DFT results

At the r²SCAN-L level, Y3PdAg2 in P4/mmm (at 0.5 GPa) shows a density of states within about 0.2 eV of the Fermi level of 0.721 states/eV per atom.
At the r²SCAN+SOC level, YLaAgCu in F-43m shows a density of states within about 0.2 eV of the Fermi level of 0.674 states/eV per atom.
At the DFT (PBEsol) level, hexagonal SnCr3Ge2 in #191 shows a density of states within about 0.2 eV of the Fermi level of 0.900 states/eV per atom, a shear modulus (Hill average) of 92.84 GPa, a Young's modulus (Hill average) of 233.8 GPa, an elastic constant C11 of 307.8 GPa, an elastic constant C12 of 116.2 GPa and an elastic constant C13 of 80.40 GPa.
At the HSE06 hybrid DFT level, TiNb5C3 in R3 shows a density of states within about 0.2 eV of the Fermi level of 0.428 states/eV per atom.
According to r2SCAN meta-GGA, tetragonal Ga4GeBi2Se in #121 has a density of states within about 0.2 eV of the Fermi level of 0.021 states/eV per atom.
At the SCAN+rVV10 level, orthorhombic MoTa in #65 shows a density of states within about 0.2 eV of the Fermi level of 0.664 states/eV per atom and a mean Fermi velocity of 7.128 10⁵ m/s.
At the mBEEF level, NaO3 in P21 (at 10 GPa) (remark: doubtful: the cells may differ in a second way, such as a distortion that only some of them made, so their differences needn't come from the stated change) shows a density of states within about 0.2 eV of the Fermi level of 0.549 states/eV per atom.
According to HSEsol+SOC, orthorhombic Ru4Sr2Ge2AsP in #38 (-2% biaxial strain in the (100) plane) has a density of states within about 0.2 eV of the Fermi level of 0.318 states/eV per atom, an energy relative to the unstrained cell of 10.62 meV/atom and a mean in-plane stress, positive in tension of -4.964 GPa.
According to HSE03+SOC, tetragonal Ga4InAuY in #123 (remark: doubtful: differences from other cells or methods may come from unequal k-meshes, smearings or other settings) has a density of states within about 0.2 eV of the Fermi level of 0.329 states/eV per atom.
According to DFT-LDA, rhombohedral PtW4 in #166 has a density of states within about 0.2 eV of the Fermi level of 0.976 states/eV per atom.
At the HSE06 hybrid DFT level, orthorhombic AlMo2Nb in #40 shows a density of states within about 0.2 eV of the Fermi level of 0.493 states/eV per atom.
At the WC level, tetragonal GaZn2Cd in #123 (on the lattice of AuZn2Ga) shows a density of states within about 0.2 eV of the Fermi level of 0.252 states/eV per atom.
According to r2SCAN meta-GGA, hexagonal Al2Rh3Y in #191 has a density of states within about 0.2 eV of the Fermi level of 0.509 states/eV per atom, a Drude plasma energy (mean over directions) of 5.056 eV, a Drude plasma energy (in the basal plane) of 2.763 eV, a Drude plasma energy (along c) of 7.837 eV, a resistivity times mean free path, ρλ (mean over directions) of 12.79 10⁻¹⁶ Ω m² and a resistivity times mean free path, ρλ (in the basal plane) of 31.95 10⁻¹⁶ Ω m².
At the GW (G₀W₀@PBEsol) level, cubic InRu2Hf in #225 shows a density of states within about 0.2 eV of the Fermi level of 1.083 states/eV per atom and a mean Fermi velocity of 2.625 10⁵ m/s.
According to DFT (PBEsol), Lu2Ir3Ga in R-3m has a density of states within about 0.2 eV of the Fermi level of 0.573 states/eV per atom, a shear modulus (Hill average) of 76.96 GPa, a Young's modulus (Hill average) of 203.4 GPa, an elastic constant C11 of 326.9 GPa, an elastic constant C12 of 115.8 GPa and an elastic constant C13 of 127.8 GPa.
According to DFT (PBEsol), hexagonal InV2C in #194 has a density of states within about 0.2 eV of the Fermi level of 0.620 states/eV per atom.
At the r²SCAN+SOC level, tetragonal Ru2LaSiAs in #107 (at 6 GPa) shows a density of states within about 0.2 eV of the Fermi level of 0.410 states/eV per atom.
According to optB88-vdW, orthorhombic InAgPdCo in #47 (remark: doubtful: it relaxed to a cell whose proportions differ from the given one's by over 8%) has a density of states within about 0.2 eV of the Fermi level of 0.941 states/eV per atom, a mean Fermi velocity of 1.884 10⁵ m/s, a spin polarisation near the Fermi level of -72.36 % and a largest spin moment on one atom of 1.205 μB.
At the optB86b-vdW level, trigonal MoTaS3Te in #156 shows a density of states within about 0.2 eV of the Fermi level of 0.859 states/eV per atom and a largest spin moment on one atom of 0.000 μB.
At the r2SCAN meta-GGA level, tetragonal La4P3Se in #139 shows a density of states within about 0.2 eV of the Fermi level of 0.253 states/eV per atom.
At the DFT-LDA level, SnGe in Cmcm (on the lattice of AlGe) shows a density of states within about 0.2 eV of the Fermi level of 0.425 states/eV per atom and a mean Fermi velocity of 11.95 10⁵ m/s.
At the HSE06 hybrid DFT level, WGe in P4/nmm shows a density of states within about 0.2 eV of the Fermi level of 0.147 states/eV per atom.
According to HSE12s, trigonal Zn2AuY3 in #164 has a density of states within about 0.2 eV of the Fermi level of 0.631 states/eV per atom.
At the DFT (PBEsol) level, monoclinic SnLa4Ge3 in #8 (-3% biaxial strain in the (010) plane, other dimensions held) shows a density of states within about 0.2 eV of the Fermi level of 0.908 states/eV per atom, an energy relative to the unstrained cell of 27.52 meV/atom and a mean in-plane stress, positive in tension of -5.667 GPa.
At the SCAN+rVV10 level, orthorhombic AlY2Si2 in #71 (-1% biaxial strain in the (001) plane) shows a density of states within about 0.2 eV of the Fermi level of 0.435 states/eV per atom.
At the HSE06 hybrid DFT level, tetragonal Cu4Nb in #87 shows a density of states within about 0.2 eV of the Fermi level of 0.507 states/eV per atom.
According to BEEF-vdW, orthorhombic AgPdO2 in #47 (+1% biaxial strain in the (001) plane) has a density of states within about 0.2 eV of the Fermi level of 0.470 states/eV per atom, a mean Fermi velocity of 3.048 10⁵ m/s, an energy relative to the unstrained cell of 1.013 meV/atom and a mean in-plane stress, positive in tension of 1.303 GPa.
According to r2SCAN meta-GGA, tetragonal Ni3Sc2Ca in #123 has a density of states within about 0.2 eV of the Fermi level of 0.660 states/eV per atom.
According to DFT (PBEsol), TaNbMn in Imma has a density of states within about 0.2 eV of the Fermi level of 0.914 states/eV per atom, a spin polarisation near the Fermi level of 16.60 %, a shear modulus (Hill average) of 65.86 GPa, a Young's modulus (Hill average) of 179.2 GPa, a largest spin moment on one atom of 0.843 μB and a Poisson's ratio (Hill average) of 0.361.
According to LAK, orthorhombic Co2N in #58 has a density of states within about 0.2 eV of the Fermi level of 0.752 states/eV per atom.
According to rMS-RPBEl, orthorhombic GaCuCaSr in #38 has a density of states within about 0.2 eV of the Fermi level of 0.802 states/eV per atom and a mean Fermi velocity of 4.205 10⁵ m/s.
According to r²SCAN+D3(BJ), tetragonal In3N2P in #119 has a density of states within about 0.2 eV of the Fermi level of 0.122 states/eV per atom.